{"compound": "Sc4CuAu3Ga4", "space_group": "Pm", "method": "LDA", "remark": "doubtful: it includes the strain energy of another functional's geometry", "formation energy [eV per atom]": -0.71}